With HSE06, we obtain for Cd on Ga's site next to In on Ga's site in wurtzite GaN (P63mc) (charge +1, spin 1, about C1 symmetry, nucleus: N with 3 Ga at 1.94 to 1.96 Å and 1 Cd at 2.19 Å, with the most spin) an isotropic ¹⁴N hyperfine coupling a of 7.87 MHz, an axial ¹⁴N hyperfine coupling b (A∥ = a + 2b) of 10.1 MHz, a quadrupole coupling eQVzz/h of ¹⁴N of 2.70 MHz, a field-gradient asymmetry η of 0.14, a net spin on the atom (in its Voronoi cell) of 0.440 electrons and a net s spin on the atom (in its PAW sphere) of 0.012 electrons. Calculations on germanium incorporated on the aluminum sublattice next to interstitial hydrogen in wurtzite AlN (P63mc) (charge -1, spin 1/2, about Cs symmetry, nucleus: N with 3 Al at 1.85 to 1.89 Å and 1 Ge at 2.01 Å, 2.01 Å from the atom with the most spin, mean of 2 alike) with r2SCAN on HSE06 geometries (remark: this charge is never the stable one; in a test radical the isotropic part was over 25% off the all-electron value) yield an isotropic ¹⁴N hyperfine coupling a of 40.9 MHz and an axial ¹⁴N hyperfine coupling b (A∥ = a + 2b) of 4.57 MHz. Calculations on lead incorporated on the silicon sublattice in β-Si3N4 (charge -1, spin 1/2, about Cs symmetry, nucleus: N with 2 Si at 1.66 Å and 1 Pb at 2.13 Å, 2.13 Å from the atom with the most spin) with r2SCAN on HSE06 geometries (remark: this charge is never the stable one; in a test radical the isotropic part was over 25% off the all-electron value) yield an isotropic ¹⁴N hyperfine coupling a of 37.3 MHz and an axial ¹⁴N hyperfine coupling b (A∥ = a + 2b) of 5.14 MHz. Calculations on a nitrogen-on-boron antisite in BN (F-43m) (charge -1, spin 1/2, about Cs symmetry, nucleus: N with 3 B at 1.48 to 1.51 Å, with the most spin) with PBEsol on HSE06 geometries yield an isotropic ¹⁴N hyperfine coupling a of 54.3 MHz, an axial ¹⁴N hyperfine coupling b (A∥ = a + 2b) of 21.1 MHz, a quadrupole coupling eQVzz/h of ¹⁴N of -0.49 MHz and a net spin on the atom (in its Voronoi cell) of 0.365 electrons.